| Formula | Space group | Case | Functional | Remark | Result |
|---|---|---|---|---|---|
| Sn2Ge2Se3Te | Pm | +0.8% uniaxial strain along [010] | rev-vdW-DF2 | - | hole mass (harmonic mean over directions) 0.233 m_e; energy relative to the unstrained cell 0.188 meV/atom; uniaxial stress, positive in tension 0.377 GPa |
| ruthenium tetroxide | C2/c | (100) plane strained biaxially by -0.75% | rev-vdW-DF2 | doubtful | hole mass (harmonic mean over directions) 4.528 m_e |
| Ba2 Hf3 O9 Sr1 | Amm2 | cell parameters taken from Ba2SrTi3O9 | GGA-PBE | doubtful | hole mass (harmonic mean over directions) 1.197 m_e |
| Al4 S1 Se1 Te2 | P3m1 | - | PBEsol+D3(BJ) | - | hole mass (harmonic mean over directions) 0.357 m_e |
| Cl6 Cs3 Sc1 | Fm-3m | - | BLYP | doubtful | hole mass (harmonic mean over directions) 4.029 m_e |
| Mo1 O9 Te2 | Cmmm | - | GGA-PBEsol | doubtful | hole mass (harmonic mean over directions) 1.556 m_e |
| Ge1 Hf2 O8 Sn1 | Cmm2 | P = 4 GPa | r²SCAN | - | hole mass (harmonic mean over directions) 1.827 m_e |
| Ge3 N8 Si1 Zn4 | P1 | under uniaxial strain of +1.2% in the [010] direction | GGA-PBE | - | hole mass (harmonic mean over directions) 1.189 m_e; energy relative to the unstrained cell 0.981 meV/atom; uniaxial stress, positive in tension 2.216 GPa |
| ordered Ge0.5Si0.5O2 | I-4 | ε_biax = +2.4% in the (110) plane, all other strains zero | r²SCAN | doubtful | hole mass (harmonic mean over directions) 5.294 m_e |
| Cd1 Ge1 O7 Si1 Sn1 | P1 | - | GGA-PBEsol | doubtful | hole mass (harmonic mean over directions) 2.222 m_e |
| B2 C1 S1 | R3m | P = 3 GPa | LDA | - | hole mass (harmonic mean over directions) 0.389 m_e |
| Ba1 Hf1 O6 Pb1 Zr1 | Pmm2 | cell parameters taken from BaPbZrTiO6 | r²SCAN | - | hole mass (harmonic mean over directions) 0.556 m_e |
| Al1 Ga4 In1 N6 | Cm | - | GGA-PBE | - | hole mass (harmonic mean over directions) 0.448 m_e |
| C2 Si1 Ti1 | R3m | (0001) plane strained biaxially by +2% | optB88-vdW | - | hole mass (harmonic mean over directions) 1.387 m_e; energy relative to the unstrained cell 10.92 meV/atom; mean in-plane stress, positive in tension 7.012 GPa |
| Ga1 O3 Sc1 | R3c | - | GGA-PBE | doubtful | hole mass (harmonic mean over directions) 2.012 m_e |
| LaSb5O12 | R-3m | - | GGA-PBEsol | doubtful | hole mass (harmonic mean over directions) 1.624 m_e |
| Na2 O3 Sn2 | R-3m | - | GGA-PBEsol | - | hole mass (harmonic mean over directions) 0.232 m_e |
| ordered GaTe0.25Se0.75 | P3m1 | - | GGA-PBEsol | - | hole mass (harmonic mean over directions) 0.125 m_e |
| I1 Mg1 Sc1 Se2 | I-4m2 | - | LDA | - | hole mass (harmonic mean over directions) 1.110 m_e; elastic constant C11 60.73 GPa; elastic constant C12 35.39 GPa; elastic constant C13 45.54 GPa; elastic constant C33 99.82 GPa |
| magnesium hafnate | I4/mcm | - | AM05 | doubtful | hole mass (harmonic mean over directions) 0.761 m_e |
| Li2TaNbO6 | R3 | +2.25% shear strain between [11-20] and [0001] | LDA | - | hole mass (harmonic mean over directions) 1.924 m_e |
| ordered ZnS0.75Te0.25 | Cm | - | GLLB-SC | doubtful | hole mass (harmonic mean over directions) 0.368 m_e |
| Ge1 S6 Si1 W1 | P2 | - | LDA | - | hole mass (harmonic mean over directions) 0.646 m_e |
| O6 Sc1 Sn2 Ta1 | Fm-3m | P = 20 GPa | LAK | - | hole mass (harmonic mean over directions) 0.404 m_e |
| Mg2 Sb2 Sr1 | P-3m1 | - | SCAN | - | hole mass (harmonic mean over directions) 0.251 m_e |
| Al3PAs2 | Cm | - | WC | - | hole mass (harmonic mean over directions) 0.266 m_e; energy relative to the Imm2 order 1.798 meV/atom |
| Al1 B2 N4 Sc1 | P1 | ordered, space group P1, 67% unlike pairs | GGA-PBEsol | - | hole mass (harmonic mean over directions) 1.222 m_e |
| layered perovskite rubidium tetrafluoromanganate(II) | - | - | GGA-PBE | doubtful | hole mass (harmonic mean over directions) 7.672 m_e |
| Br6 Mg1 Sn1 | - | two-dimensional crystal | LDA+U | - | hole mass (harmonic mean over directions) 0.939 m_e |
| BaIn2Te4 | - | sheet | LDA | - | hole mass (harmonic mean over directions) 0.312 m_e |
| antimony selenide | Pnma | - | PBE+D3(BJ) | - | hole mass (harmonic mean over directions) 0.422 m_e |
| Hf1 Sn1 Te4 | I-4 | (001) plane strained biaxially by -1.2% | optB88-vdW | doubtful: the gap is so narrow that the bands may be inverted | hole mass (harmonic mean over directions) 0.473 m_e |